Calculated properties

formula, space group, system, expt., theory, computed lowest direct bandgap [eV]
Cd2HgF6, "Immm, no. 71", -, -, HSE06@PBE, 4.078
PbSrHfSnO6, "Pmmm, no. 47", -, -, r2SCAN+rVV10, 4.012
HfGe2SiO8, "P3m1, no. 156", -, -, LDA, 3.132
Ga3AlP3As, Amm2, "+2.4% uniaxial strain along [100], other dimensions held", -, GGA-PBE, 1.028
forsterite (Mg2SiO4), -, uniaxial [100] strain of -0.8%, "unstrained Mg2SiO4 (forsterite, Pnma): band gap = 8.7 eV (300 K, normal-incidence specular reflectance)", GGA-PBEsol, 4.712
rock salt PbS, -, -, "smallest direct gap = 0.41 eV (rocksalt, 300 K)", GGA-PBEsol, 0.193
Bi4O3S3, "C2, no. 5", -, -, optB88-vdW, 1.176
Y2F3Cl3, "P-6m2, no. 187", -, -, HSE, 5.747
Zn5STe4, "R3m, no. 160", (0001)-plane biaxial strain: +2.4%, -, GGA-PBEsol, 0.567
Sn2F3I, "Cmcm, no. 63", "+1% strain along [100], no Poisson relaxation", -, HSE06@PBE, 3.243
CaHCl, P63/mmc, -, -, RPBE, 4.054
BeSO4, "F-43m, no. 216", -, -, HSE, 7.845
GeS2, P42/nmc, "-4.5% biaxial strain in the (001) plane, other dimensions held", -, GW (G₀W₀@PBE), 2.780
GeSiO4, "Fmmm, no. 69", at 8 gigapascals, -, r²SCAN, 5.306
Mg2ZnO3, P-3m1, -, -, TASK, 4.880
paraelectric LiNbO3, "R-3c, no. 167", at 6 gigapascals, "LiNbO3 (R3c) at ambient pressure: smallest direct gap = 3.8 eV (single crystal, optical absorption)", HSE06@PBE, 4.685